DFT results

## amorphous InGaZnO4 (cooled at 3 K/ps), O atom (neighbours Ga at 1.82 Å (which has 4 O), In at 2.14 Å (6 O), In at 2.22 Å (5 O), In at 2.62 Å (5 O); 2.41 Å from the defect) at an O vacancy holding one H (charge +1; as H on metal; the missing O was bonded to 2 In and 1 Ga; nearest metals Ga at 1.8 Å, In at 2.0 Å, In at 2.4 Å, Zn at 3.2 Å and Zn at 3.3 Å)
LAK ΔSCF on r²SCAN geometries results
remark: not checked against measurements; a learned potential made the glass; without the cell's charged background, about 0.2 eV higher per unit of positive charge
core-level O 1s binding-energy shift (relative to its element's mean in the defect-free film): 0.38 eV

## TMS-functionalized α-cristobalite SiO2(101) with 2.4 O-TMS and 2.4 OH per nm², O atom (in a molecule with no bond to the surface; bonded to C; accepting an H bond from O) of intact adsorbed acetic acid, coverage = 0.61/nm2
HSE06 ΔSCF on r²SCAN+rVV10 geometries results
remark: not checked against measurements; one of several forms of this termination; at best metastable, as a reacted form is lower
core-level O 1s binding-energy shift (relative to O bonded to C in gaseous AcOH): -1.09 eV